aqueous conversion of [Te(C6H4O2)(OH)2] (seesaw, singlet, ligand bound by 2 phenolic O) to [Te(C6H4O2)(OH)2(H2O)] (square pyramidal, singlet, ligand bound by 2 phenolic O), balanced by liquid water; ligand, in any protonation state: catecholate; LC-ωPBE-D3(BJ)/SMD//B3LYP-D4 with no outer waters (remark: not checked against measurements); standard Gibbs energy change at 25 °C 10.8 kJ/mol
Sn-doped m-ZrO2 (P21/c), 6.25 cat% Sn, in-plane cell vectors of the polar phase's (111) plane scaled by 0% biaxial strain, own orientation of lowest energy, one special quasi-random Zr30Sn2O64 cell; r2SCAN+rVV10 (remark: the monoclinic phase is strongly distorted); volume per cation site 35.57 Å³; mean in-plane stress (positive if tensile) 2.5 GPa
gas-phase dissociative ionization e⁻ + V(NtBu)Br3 → VBr3⁺ + NtBu + 2 e⁻; r2SCAN-D4//ωB97X-D3(BJ) (remark: not checked against measurements; the double hybrid and the other functionals disagree); thermochemical threshold energy at 0 K 12.75 eV
V_O–N pair near the monoclinic HfO2(001)/amorphous SiO2 heterointerface, distance to interface 1 = 5.9 Å, in m-HfO2; r²SCAN (remark: one site in one model; not checked against measurements); binding energy (positive if bound) relative to a free N atom (Fermi level at the CBM of monoclinic HfO2) 9.39 eV
an N vacancy near the interface of Si3N4 on the polar faces of GaN, 5.1 Å into the amorphous Si3N4 from interface 1, the Ga face, (0001), of GaN against Si3N4; TASK (remark: one site in one model; one charge is only metastable; the glass itself may hold the carrier; includes a wider rearrangement of the stack; the carrier is trapped on other atoms nearby; the same calculation in HSE06 missed its lab check); transition level above valence band of GaN (+2/+1) 0.07 eV
the gas-phase oxidative addition Ir(Me-amd)(CO) + CH3CH2I → Ir(Me-amd)(C2H5)I(CO), Me-amd: N,N'-dimethylacetamidinate; transition-state theory with Eckart tunneling on PW6B95-D3(BJ)//ωB97X-D3(BJ) (remark: the same calculation in ωB97M-V missed its lab check on rates; overstated, as the saddle lies below the reactants; may be far slower at low pressure; backside and radical paths weren't searched); log10 of the rate constant in cm³ molecule⁻¹ s⁻¹ (100 °C, high-pressure limit) -9.7; log10 of the rate constant in cm³ molecule⁻¹ s⁻¹ (200 °C, high-pressure limit) -10.2; log10 of the rate constant in cm³ molecule⁻¹ s⁻¹ (300 °C, high-pressure limit) -11.1; log10 of the rate constant in cm³ molecule⁻¹ s⁻¹ (400 °C, high-pressure limit) -11.8
single Bi adatom at a close-packed step on the Cu(100) surface; PBEsol (remark: the same calculation in r2SCAN+rVV10 missed its lab check on metal adatoms); adsorption energy at the step's foot, from the free atom (negative if bound) -4.086 eV
SiH4 adsorbed on I-precovered Mo(110) with 6.2 I atoms per nm², lateral cell area: 1.12 nm²; optB88-vdW//rev-vdW-DF2 (remark: the same calculation in rev-vdW-DF2 missed its lab check on clean surfaces; the layer rearranges into a higher form than its reference, and a lower one may exist; it may split as it lands; an adsorbed state may be short-lived); change in adsorption energy from the clean surface (positive if weaker) 2.07 eV
Int-2 in the breaking of the silicon–oxygen bond of Si(OSiH3)(OH)F–OSiH3 (cluster model for SiO2) by aqueous HF2⁻ with NH4⁺, 3 further explicit waters, etchant at 1 mol/L, its parts already together, associative path; at this point: adduct; ωB97M-V/SMD//B3LYP-D4; Si-O Wiberg bond order (bond to the leaving group) 0.41; intrinsic atomic orbital charge on the central Si 1.96 e; intrinsic atomic orbital charge on the leaving O -0.88 e
gas-phase dissociative electron attachment e⁻ + SbMe2(OSiMe3) → SbMe(OSiMe3) + CH3⁻; PBE0-D3(BJ)//ωB97X-D3(BJ) (remark: not checked against measurements); thermochemical threshold energy at 0 K 2.56 eV
amorphous In-Ga oxide (In:Ga = 1:2), O atom (bonded to 3 Ga; 2.58 Å from the defect) at interstitial H (charge -1; as H on metal; nearest metals Ga at 1.5 Å, Ga at 2.5 Å, Ga at 3.0 Å, Ga at 3.1 Å and Ga at 3.3 Å); r²SCAN (remark: such values missed their lab check; a learned potential made the glass; usually not the lowest form at this charge); quadrupole coupling C_Q of ¹⁷O 5.74 MHz; field-gradient asymmetry η 0.12
amorphous In-Ga-Zn oxide (In:Ga:Zn = 2:1:3), Ga atom (bonded to 4 O; 3.66 Å from the defect) at an O vacancy with two H 3.6 and 3.9 Å away (charge +2; as one H on metal and a hydroxyl; the missing O was bonded to 1 In and 3 Zn; the metals nearest to the vacant site are Zn at 1.7 Å, Zn at 2.2 Å, Zn at 2.2 Å, In at 2.5 Å and Zn at 3.0 Å); r²SCAN (remark: such values missed their lab check; a learned potential made the glass; the sign means little, as η is near 1); quadrupole coupling C_Q of ⁷¹Ga -8.0 MHz; field-gradient asymmetry η 0.90
HF-mediated Ti–O bond scission in the TiO2 model cluster Ti(OH)2F-OTi(OH)3 in water, extra explicit waters: 3, etchant: 1 M, path: new group binds to the metal first; PBE0-D3(BJ)/SMD//B3LYP-D4 (remark: this method missed its lab check; the change with temperature is unreliable; the metal has fewer neighbors than in many solids, so may react far more easily than its film; the metal may hold too few waters; ωB97M-V's barriers on metals are below measured ones; forms with a further bridge, which can be much lower, were left out); log10 of the Eyring rate per bond in s⁻¹ (80 °C, 1 mol/L of etchant) 5.3
wurtzite CdSe in P6_3mc, hexagonal, Ni dopant on a Cd site; r2SCAN+rVV10 with HSE06 band edges (remark: this method missed its lab check); highest stable charge 1 e; lowest stable charge 0.00 e
amorphous In-Ga-Zn-O (In:Ga:Zn = 2:3:1), O atom (neighbours Ga at 1.86 Å (which has 4 O), Ga at 2.06 Å (6 O), In at 2.20 Å (5 O), In at 2.23 Å (5 O)), pristine structure from quench run 4, 1 eV line broadening, absolute energy scale set by the measured peak of ZnO; r2SCAN with a full core hole (remark: such values missed their lab check; a learned potential made the glass); onset of the O K-edge absorption (where the cross-section reaches 0.25 Mb) 532.32 eV; centroid of the O K-edge absorption (over 528 to 548 eV) 538.59 eV; peak energy of the O K-edge absorption (1st of 2 peaks) 533.6 eV; peak energy of the O K-edge absorption (2nd of 2 peaks) 539.3 eV
Rh in Fm-3m, randomly placed Ga atoms on Rh sites, 12.0 per 100 lattice sites; LDA on PBEsol geometries; density of states at the Fermi level 1.2 states/(eV atom)